Simulation summary

Crystal & Symmetry & Method & Magnetization M [μB per atom] \\
\hline
triclinic PbMg8Si7F48 & P1 & r²SCAN & 0.00 \\